DFT results

In2Te5 (space group I4/m), +1.5% uniaxial strain along [001] by PBEsol (remark: doubtful) => mean electronic relative permittivity 16.11, long-wavelength refractive index (mean over directions) 4.014